Simulation summary

HSE06 on r2SCAN geometries gives a Zn atom (bonded to 4 O; 3.46 Å from the defect) at interstitial H (charge -1; as a hydroxyl; nearest metals Zn at 2.4 Å, Zn at 2.4 Å, Ga at 2.5 Å, In at 2.9 Å and Ga at 2.9 Å) in amorphous InGaZnO4 of low density (5.53 g/cm³) (remark: such values missed their lab check; a learned potential made the glass; metals trap two of the electrons, and in HSE06 such forms are almost never as stable as charge +1; includes a lasting rearrangement of the glass) a zinc-67 quadrupolar coupling C_Q of 17.4 MHz. LAK on r2SCAN geometries predicts that a Zn atom (neighbours O at 1.89, 2.03 and 2.08 Å; H at 1.63 Å; nearest metal Ga at 2.99 Å; 1.63 Å from the defect) at an O vacancy holding two H (charge 0; as two H on metals; the missing O was bonded to 1 In, 1 Ga and 2 Zn; nearest metals Zn at 1.9 Å, Ga at 1.9 Å, Zn at 2.2 Å, In at 2.8 Å and Ga at 3.4 Å) in amorphous In-Ga-Zn oxide (In:Ga:Zn = 3:1:2) (remark: such values missed their lab check; a learned potential made the glass) has a zinc-67 quadrupolar coupling C_Q of 27.0 MHz and an electric field gradient asymmetry parameter of 0.51. HSE06 on r2SCAN geometries gives a Zn atom (bonded to 4 O; 2.46 Å from the defect) at interstitial H (charge -1; as H on metal; nearest metals Ga at 1.5 Å, Ga at 2.3 Å, Zn at 2.5 Å, Zn at 3.0 Å and Ga at 3.1 Å) in a-In–Ga–Zn–O with cation ratio In:Ga:Zn = 1:1:4 (remark: such values missed their lab check; a learned potential made the glass; usually not the lowest form at this charge) a zinc-67 quadrupolar coupling C_Q of -23.7 MHz. r2SCAN meta-GGA gives a Zn atom (bonded to 4 O at 1.88 to 2.10 Å) in a-In–Ga–Zn–O with cation ratio In:Ga:Zn = 3:1:1 (defect-free, melt-quenched sample 3) (remark: such values missed their lab check; a learned potential made the glass; the sign means little, as η is near 1) a zinc-67 quadrupolar coupling C_Q of -24.5 MHz and an electric field gradient asymmetry parameter of 0.96.